First-principles data

crystal, symmetry, system, theory, remark, result
cristobalite-type BPO₄, -, "neutral native P interstitial (Pᵢ), supercell of 30 atoms", DFT (r2SCAN), -, cell spin magnetic moment 1 Bohr magnetons; highest spin moment of any atom 0.373 Bohr magnetons
Li₆VCl₈, "Fm-3m, cubic", "neutral vacancy on the Cl sublattice (v_Cl) (5-fold site), supercell of 30 atoms", DFT (LDA), -, cell spin magnetic moment 7 Bohr magnetons; highest spin moment of any atom 2.691 Bohr magnetons
In5Al3P7As, Cm, "Pb substituting for In (site 1 of 4), 20% Pb", PW91, doubtful, cell spin magnetic moment 0.251 Bohr magnetons; highest spin moment of any atom 0.029 Bohr magnetons
cristobalite-type BAsO₄, -, "neutral vacancy on the B sublattice (V_B), supercell of 30 atoms", DFT (PBEsol), -, cell spin magnetic moment 1 Bohr magnetons; highest spin moment of any atom 0.391 Bohr magnetons
GaAl₄N₅, "Imm2, orthorhombic", "C incorporated on the N sublattice (C_N) (next to 2 Al and 2 Ga), dopant: C, 20%", DFT (PBEsol), doubtful, cell spin magnetic moment 0.450 Bohr magnetons; highest spin moment of any atom 0.133 Bohr magnetons
SiGe, "P-3m1, trigonal", "P incorporated on the Ge sublattice (P_Ge) (site 2 of 3), 1 out of 24", DFT (PBE), "doubtful: the moment doesn't fit the electron count, so bands are partly filled on this k-mesh", cell spin magnetic moment 0.768 Bohr magnetons; highest spin moment of any atom 0.028 Bohr magnetons
stishovite (SiO2), P42/mnm, "neutral Si vacancy, 24-atom cell", DFT (LDA), "doubtful: the moment doesn't fit the electron count, so bands are partly filled on this k-mesh", cell spin magnetic moment 2.981 Bohr magnetons; highest spin moment of any atom 0.426 Bohr magnetons
ScAlO₃, "Cm, monoclinic", "Ti incorporated on the Sc sublattice (Ti_Sc) (4-fold site), dopant: Ti, 25%", DFT (PBE), -, cell spin magnetic moment 1 Bohr magnetons; highest spin moment of any atom 0.651 Bohr magnetons
tetragonal HfO₂, -, "neutral vacancy on the Hf sublattice (V_Hf), supercell of 24 atoms", DFT (r2SCAN), -, cell spin magnetic moment 4 Bohr magnetons; highest spin moment of any atom 0.672 Bohr magnetons
Co2FeSi, Fm-3m, "neutral Co vacancy, 32-atom cell", DFT (LDA), -, cell spin magnetic moment 38.06 Bohr magnetons; highest spin moment of any atom 2.741 Bohr magnetons
Cs₅RbCl₆, "P-3m1, trigonal", "O incorporated on the Cl sublattice (O_Cl) (site 3 of 3), 1 out of 18", DFT (PBEsol), -, cell spin magnetic moment 1 Bohr magnetons
Mo₄GaS₈, "F-43m, cubic", "W incorporated on the Mo sublattice (W_Mo), 1 out of 8", vdW-DF, -, cell spin magnetic moment 1.75 Bohr magnetons; highest spin moment of any atom 0.219 Bohr magnetons
Mo₂Se₃Te, "P3m1, trigonal", "Bi incorporated on the Mo sublattice (Bi_Mo) (next to 6 Se), 1 out of 8", hybrid DFT (HSE06), doubtful, cell spin magnetic moment 1 Bohr magnetons; highest spin moment of any atom 0.327 Bohr magnetons
GeS2, C2/m, "Bi substituting for Ge, 1 in 12", r2SCAN+D3(BJ), -, cell spin magnetic moment 1 Bohr magnetons; highest spin moment of any atom 0.139 Bohr magnetons
MgZn₄O₅, "R-3m, rhombohedral", "neutral vacancy on the Zn sublattice (V_Zn) (site 1 of 2), supercell of 40 atoms", AM05, -, cell spin magnetic moment 1.974 Bohr magnetons; highest spin moment of any atom 0.214 Bohr magnetons
spinel ZnCo₂S₄, -, "neutral native Co interstitial (Coᵢ), supercell of 28 atoms", revPBE, "doubtful: the moment doesn't fit the electron count, so bands are partly filled on this k-mesh", cell spin magnetic moment 0.627 Bohr magnetons; highest spin moment of any atom 0.366 Bohr magnetons
ferroelectric LiTaO₃, -, "neutral vacancy on the Ta sublattice (V_Ta), supercell of 40 atoms", DFT (PBEsol), -, cell spin magnetic moment 5 Bohr magnetons; highest spin moment of any atom 0.832 Bohr magnetons
WMo3SeTe7, P3m1, "As substituting for Te (site 5 of 7), 1 in 28", r2SCAN+rVV10, "doubtful: the moment doesn't fit the electron count, so bands are partly filled on this k-mesh", cell spin magnetic moment 0.875 Bohr magnetons; highest spin moment of any atom 0.127 Bohr magnetons
AgHF2, R-3m, "neutral F vacancy, 52-atom cell", DFT (PBE), -, cell spin magnetic moment 1 Bohr magnetons; highest spin moment of any atom 0.066 Bohr magnetons
GaAlN₂, "Pmc2₁, orthorhombic", "neutral vacancy on the N sublattice (V_N) (site 2 of 2), supercell of 32 atoms", PW91, "doubtful: the moment doesn't fit the electron count, so bands are partly filled on this k-mesh", cell spin magnetic moment 0.852 Bohr magnetons; highest spin moment of any atom 0.102 Bohr magnetons
In₃PAs₂, "P3m1, trigonal", "neutral vacancy on the P sublattice (V_P), supercell of 24 atoms", hybrid DFT (HSE06), doubtful, cell spin magnetic moment 0.499 Bohr magnetons; highest spin moment of any atom 0.048 Bohr magnetons
In₂GaAlO₆, "Cm, monoclinic", "Zn incorporated on the In sublattice (Zn_In) (4-fold site), 1 out of 6", DFT (PBEsol), -, cell spin magnetic moment 1 Bohr magnetons; highest spin moment of any atom 0.160 Bohr magnetons
HfSnGe₂O₈, "C2, monoclinic", "neutral vacancy on the Ge sublattice (V_Ge) (site 1 of 2), supercell of 24 atoms", DFT (PBE), -, cell spin magnetic moment 4 Bohr magnetons; highest spin moment of any atom 0.816 Bohr magnetons
Hf₃S₄Se₂, -, "Br incorporated on the S sublattice (Br_S) (site 3 of 4) in a sheet, 1 out of 12", DFT (r2SCAN), doubtful, cell spin magnetic moment 0.006 Bohr magnetons; highest spin moment of any atom 0.001 Bohr magnetons
SnGe₂N₄, "Cc, monoclinic", "Fe incorporated on the Ge sublattice (Fe_Ge) (site 2 of 2), dopant: Fe, 12.5%", DFT (PBE), -, cell spin magnetic moment 4.001 Bohr magnetons; highest spin moment of any atom 3.148 Bohr magnetons
AlBN₂, "Cm, monoclinic", "neutral vacancy on the B sublattice (V_B) (site 1 of 2), supercell of 32 atoms", DFT (PBE), -, cell spin magnetic moment 2.999 Bohr magnetons; highest spin moment of any atom 0.597 Bohr magnetons
tetragonal WO₃, "P4/nmm, tetragonal", "neutral native O interstitial (Oᵢ), supercell of 32 atoms", DFT (PBEsol), -, cell spin magnetic moment 2.01 Bohr magnetons
MoO₃-II, -, "P incorporated on the O sublattice (P_O) (site 2 of 3), 1 out of 24", r2SCAN+rVV10, "doubtful: the moment doesn't fit the electron count, so bands are partly filled on this k-mesh", cell spin magnetic moment 0.778 Bohr magnetons; highest spin moment of any atom 0.073 Bohr magnetons
MgGe₂Br₆, "P-3m1, trigonal", "Sb incorporated on the Ge sublattice (Sb_Ge), 1 out of 8", revTPSS, "doubtful: the moment doesn't fit the electron count, so bands are partly filled on this k-mesh", cell spin magnetic moment 0.750 Bohr magnetons; highest spin moment of any atom 0.232 Bohr magnetons
MoCoSi, "F-43m, cubic", "Al incorporated on the Si sublattice (Al_Si), dopant: Al, 12.5%", DFT (PBE), -, cell spin magnetic moment 4.425 Bohr magnetons; highest spin moment of any atom 0.328 Bohr magnetons
Cs2MnF6, Fm-3m, "neutral Cs vacancy, 36-atom cell", PBE+U, -, cell spin magnetic moment 11 Bohr magnetons; highest spin moment of any atom 2.740 Bohr magnetons
CdZnO2, P3m1, "neutral Cd vacancy, 36-atom cell", DFT (PBE), -, cell spin magnetic moment 1.906 Bohr magnetons; highest spin moment of any atom 0.276 Bohr magnetons